Calculated properties

substitutional Cu on Si sites at the MoSi2(110)/TiN(111) interface (tetragonal MoSi2, Ti-terminated TiN), Γ = 1/0.71 atoms/nm², 4:9 interface supercell, twisted by 0.1°, TiN lattice strained 0.9% and 0.6%
functional: PBEsol
remark: the same calculation in r2SCAN missed its lab check; an idealized interface, with no sites tried inside the TiN; the conductor would break within itself first
effect of solute on work of separation, per solute atom, Rice-Wang (positive = cohesion-enhancing, negative = embrittling), TiN-side fracture surface carrying the solute: 0.62 eV

gas-phase dissociation Ge(SiMe3)Cl3 → Ge(SiMe3)Cl2 + Cl
functional: r2SCAN-D4//ωB97X-D3(BJ)
remark: not checked against measurements
bond dissociation energy at 0 K: 3.85 eV

decomposition of surface-bound SiF3CH3 to surface-bound SiF2CH3 and fluorine adatom on W(110)
functional: RPBE//rev-vdW-DF2
remark: DFT didn't follow the whole path
ETS − E(gas-phase reactant): 0.85 eV

SF4 adsorbed on Si(100)-(2×1), with one H on each dimer atom, coverage 0.85 per nm², reacted: split into SF2 (on Si) and 2 × F (on Si), 2 S-F bonds opened
functional: HSE06-D3//r2SCAN+rVV10
remark: not checked against measurements; other products may be lower
reaction energy for chemisorption from the gas, with reaction at the surface (negative = exothermic): -2.33 eV

I in place of one Si atom 6.1 Å below the Si-terminated CoSi2(111) surface
functional: RPBE on rescaled rev-vdW-DF2 geometries
remark: the same calculation in rev-vdW-DF2 missed its lab check on pure metals; the thin clean slab is slightly more stable with its upper planes slid
I-for-Si substitutional energy with μ(I) = E(HI, gas) − ½E(H2, gas) and μ(Si) = E(solid Si) per atom: 3.95 eV

gas-phase reaction Ru(thd)2 → Ru(thd) + thd, thd: 2,2,6,6-tetramethyl-3,5-heptanedionato
functional: a collision-limit estimate on ωB97M-V//PBE0-D3(BJ)
remark: not checked against measurements; a ground state's spin is unsure
log10 of an upper bound on the high-pressure rate constant in s⁻¹ at 200 °C: -27.1
log10 of an upper bound on the high-pressure rate constant in s⁻¹ at 300 °C: -18.5
log10 of an upper bound on the high-pressure rate constant in s⁻¹ at 400 °C: -12.4

an SnS-type monolayer of GeS, in a form with no polar shift, on its own relaxed lattice
functional: LDA
remark: not checked against measurements
E − E_polar: 36.71 meV per 4-atom cell

the gas-phase dissociative electron attachment e⁻ + CdF → Cd + F⁻
functional: ωB97M-V//ωB97X-D3(BJ)
remark: not checked against measurements
thermochemical threshold at 0 K: -0.74 eV

gaseous InH3(PMe3), name: trihydrido(trimethylphosphine)indium
functional: ωB97X-D3(BJ)
E_ZPE: 3.622 eV

ZrO2 (amorphous) between the (111) faces of two platinum electrodes, model's only Zr atom bonded to five O in the amorphous ZrO2 in a stack
functional: PBEsol on r2SCAN geometries
remark: atoms' shifts narrowly missed their lab check; one small model of the interface; the shift's zero is unsure by a few tenths of an eV
initial-state Zr 3d binding-energy shift (relative to the mean line 3 to 5.5 Å from the metal in the amorphous ZrO2): -1.17 eV

Mo(110)-(2×1) with 0.5 ML of O in threefold hollow sites, C atom (bonded to 3 H and O) of intact adsorbed SiMe3(OMe), θ = 0.89 nm⁻²
functional: PBEsol ΔSCF on r2SCAN+rVV10 geometries
remark: its lab check passed, but had no case like this; at best metastable, as a reacted form is lower
C 1s XPS peak position on a Fermi-referenced binding-energy scale calibrated with one measured line: 286.04 eV

amorphous indium gallium zinc oxide (In:Ga:Zn = 1:1:2 in atomic ratio) with interstitial hydrogen, q = +1, O–H group with O–Zn = 2.13 Å, O–In = 2.17, 2.39 Å, H···O = 1.58 Å to the next O
functional: r2SCAN
remark: a learned potential made the glass; this method's wavenumbers just missed their lab check
harmonic ν(O-H): 2712 cm⁻¹
O-H bond length: 1.018 Å
H Bader charge: 0.62 e

SiHN(CH3)2(ads) on PtSi(011) (b < a < c setting) with outermost Si layer
functional: r2SCAN+rVV10//rev-vdW-DF2
remark: the same calculation in rev-vdW-DF2 missed its lab check
formation energy (gas-phase reference states: CH4, NH3, SiH4, H2): 0.08 eV

gaseous MoOCl(NH2)⁺, cation of: amidochlorooxomolybdenum
functional: ωB97M-V//ωB97X-D3(BJ)
lowest-energy spin multiplicity: 2

alpha-Al2O3 (R-3c), Fe on Al's site, net spin 3 μB at charge +2 and 2 μB at charge +1
functional: HISS
remark: such values missed their lab check
vertical emission energy for radiative capture of an electron by the defect in charge state +2: 7.87 eV
vertical hole photoionization energy of the defect in charge state +2: 1.58 eV

CH3CCHC on a ScSi(010) surface terminated by both Sc and Si atoms (indexed with c < a < b)
functional: rev-vdW-DF2
net adsorbate charge (Bader partitioning of the electron density): -2.21 e
ΔΦ (after minus before adsorption) at one adsorbate per 1.16 nm²: 0.30 eV
upper end of the adsorbate's harmonic vibrational spectrum: 2930 cm⁻¹

P42/nmc-phase Hf0.5Zr0.5O2 whose cation sites are 12.5% Nb and whose anion sites are 6.25% N, zero pressure, one Hf14Zr14Nb4O60N4 SQS
functional: r2SCAN+rVV10
ECN of Nb: 4.6
average bond distance of Nb to its bonded neighbors: 1.960 Å
ECN of Hf: 6.4
average bond distance of Hf to its bonded neighbors: 2.132 Å
ECN of Zr: 6.6
average bond distance of Zr to its bonded neighbors: 2.151 Å

amorphous InGaZnO4 with a low mass density of 5.24 g cm⁻³, Zn atom (bonded to 3 O; 3.35 Å from the defect) at an O vacancy holding one H (charge -1; as H on metal; the missing O was bonded to 1 In, 1 Ga and 1 Zn; nearest metals Zn at 1.5 Å, Ga at 1.9 Å, In at 2.2 Å, Zn at 2.7 Å and In at 3.1 Å)
functional: LAK on r2SCAN geometries
remark: such values missed their lab check; a learned potential made the glass; metals trap two of the electrons, and in HSE06 such forms are almost never as stable as charge +1
electric quadrupole interaction constant C_Q(⁶⁷Zn): 46.7 MHz

isolated Ge⁰–As⁰ atom pair, b = 0 trajectory on the lowest electronic state found, as a function of relative translational energy
functional: scalar-relativistic r2SCAN
remark: not checked against measurements
minimum internuclear distance at a collision energy of 1000 eV: 0.588 Å
minimum internuclear distance at a collision energy of 3000 eV: 0.4095 Å

HF on the (111) surface of rhodium precovered with 11.9 oxygen atoms per nm², slab cell with a surface area of 1.01 nm²
functional: rev-vdW-DF2
adsorbate F–H bond length: 0.94 Å

m-HfO2(010) with TiN(001) top and bottom electrodes, Ti atom (bonded to 5 N at 1.99 to 2.14 Å and 1 F at 2.16 Å; bonded to the added F; in the electrode's outer plane) at interstitial F (2.0 Å into the monoclinic HfO2(010) from the electrode's outer plane) in a stack
functional: PBEsol ΔSCF on r2SCAN geometries
remark: atoms' shifts narrowly missed their lab check; one small model of the interface; the stack has a lower, rebuilt form; includes a wider rearrangement of the stack; atoms move off their sites
Fermi-level-referenced Ti 2p3/2 binding energy (calibrated with one measured line): 455.52 eV
Ti 2p core-level shift relative to the mean binding energy inside the defect-free electrode: 0.00 eV
initial-state term of the Ti 2p XPS chemical shift, measured from the mean peak position within the electrode of the model without the defect: -0.03 eV
final-state (FS) part of the titanium 2p photoemission shift from the average line inside the electrode before the defect is introduced: 0.03 eV

clean (0001) facet of Ru, trimethylaluminium adsorbed on a full inhibitor layer of butanethiol (bound by BuSH → C4H9S* + ½ H2; 5.7 per nm²), less one molecule per cell,, in-plane cell area 1.57 nm²
functional: rev-vdW-DF2//r2SCAN+rVV10
remark: not checked against measurements
ΔE_ads for the molecularly adsorbed state (negative = stable): -0.37 eV

regular In–O bond near the a-SiO2/a-InGaZnO4 interface (model 2), 0.2 Å into the amorphous SiO2 from interface 2, total charge 0, reaction: In-O + H2O → In-OH + H-O
functional: r2SCAN + harmonic transition-state theory
remark: one path at one site in one model; the bonds that change differ from those named; only H's modes are counted, with one too many at the saddle; no tunnelling; not checked against measurements
hydrogen-to-deuterium isotope effect on the backward reaction rate at 125 °C: 1.2
hydrogen-to-deuterium isotope effect on the backward reaction rate at 400 °C: 1.1

a-HfO2 (6.7 OH/nm²), reaction [CH3O3S]* + HfCp(NMe2)3 → NMe2* + [CH3O3S]Hf(C5H5)(NMe2)2* (HfCp(NMe2)3 = (cyclopentadienyl)tris(dimethylamido)hafnium) at a full inhibitor layer of methanesulfonic acid (bound by MeSO3H + OH* → CH3SO3* + H2O; 4.2 per nm²), supercell area 1.19 nm², p_gas = 10 Pa
functional: transition-state theory on ωB97M-V//r2SCAN+rVV10
remark: not checked against measurements; from a constrained structure, not a true saddle; in the adsorbed product the ligand only bridges to the surface; one patch of a glass that a learned potential made; other bonds change too; with estimated vibrations
log kb (base 10, backward reaction, s⁻¹) at 250 °C: -2.8

a parallel bilayer of BN in Ab Bc stacking, at +2% biaxial strain, sites lettered from the bottom, anions in capitals
functional: r2SCAN+rVV10
remark: not checked against measurements
vertical separation between the closest atomic planes of neighboring layers: 3.294 Å
electrostatic potential step Δφ across the slab (vacuum above minus below): 127.4 mV
rigid-layer shear mode frequency: 37.2 cm⁻¹
rigid-layer breathing mode frequency: 87.4 cm⁻¹
V_top − V_bottom (mean electrostatic potential at each layer's atoms): 124.2 mV
interlayer charge transfer (electrons moved from the lower to the upper layer): -3.29 ×10¹² cm⁻²

amorphous In-Ga-Zn-O (In:Ga:Zn = 1:1:4), Zn atom (neighbours O at 1.92, 1.96 and 1.98 Å; H at 1.74 Å; nearest metal Zn at 2.80 Å; 1.74 Å from the defect) at an O vacancy holding one H (charge +1; as H on metal; the missing O was bonded to 4 Zn; nearest metals Zn at 2.0 Å, Zn at 2.0 Å, Zn at 2.0 Å, Zn at 3.0 Å and Zn at 3.4 Å)
functional: LAK ΔSCF on r2SCAN geometries
remark: not checked against measurements; a learned potential made the glass; without the cell's charged background, about 0.2 eV higher per unit of positive charge
ΔBE(Zn 2p) relative to the Zn mean in the defect-free film: 0.26 eV

a (110) superlattice of rutile TiO2 and SiO2, 2 and 2 cation planes in turn, stress-free, space group Pma2, the ideal rutile cell's axes a ≤ b
functional: LDA
remark: not checked against measurements; functionals disagree on whether it's polar; the cell is polar, so this may be a frozen ferroelectric's response; its symmetry isn't settled; undoped rutile TiO2 comes out much too soft
ionic polarisation (point-charge model, formal valences): 1.0 μC cm⁻²

phosphorus-doped oxide (PSG) with 1 P per 8 Si (Si32P4O74 cell), reaction P-O + NH3 → P-NH2 + H-O of one molecule with one P-O bond, for the bond with the lowest-energy transition state found
functional: PBE0-D3(BJ) on r2SCAN+rVV10 geometries
remark: barely checked against measurements; the glass is a bond-switching model; probably about 0.2 eV too low, to judge by coupled cluster on molecules; a higher saddle may lie on the way
ΔE‡ relative to the molecule's lowest minimum beside the bond: 1.42 eV

freestanding ZrO2 membrane with (100) faces and 6 cation layers, derived from the antipolar orthorhombic Pbca polymorph, orientation given for a 10.1 × 5.3 × 5.1 Å bulk cell, each surface carrying 1 adsorbed HCl per 27 Å²
functional: HSE06 on r2SCAN+rVV10 geometries
remark: not checked against measurements
surface energy per unit area (mean of both faces, relative to the crystal and free HCl at 0 K): 0.6 J/m2
energy measured from the monoclinic (P21/c) bulk and a reservoir of free HCl at 0 K: 235.1 meV per cation
E(parent bulk) − E(monoclinic P21/c bulk): 55.1 meV per cation
ΔE_ads per HCl vs. the bare slab (exothermic if negative): -1.846 eV

YCoGe2 (Cmcm), r²SCAN meta-GGA geometry, axes labelled b, a, c from longest to shortest
functional: PBEsol + Boltzmann transport with a constant mean free path
remark: the same calculation in r2SCAN missed its lab check; so anisotropic that a polycrystal's value can lie far from the mean
295 K Hall concentration (unsigned, from the mean Hall coefficient): 3.57 ×10²² cm⁻³
Hall mobility per nm of mean free path at 295 K: 1.30 cm²/(V s)

gas-phase ion-pair formation e⁻ + APTES → Si(OEt)3⁻ + NH2CH2CH2CH2⁺ (rearranged) + e⁻, parent molecule: (3-aminopropyl)triethoxysilane
functional: B2GP-PLYP-D3(BJ)//ωB97X-D3(BJ)
remark: not checked against measurements
thermochemical threshold at 0 K: 8.41 eV

gaseous MnBr(CO)4, name: bromotetracarbonylmanganese
functional: ωB97X-D3(BJ)
E_ZPE: 0.962 eV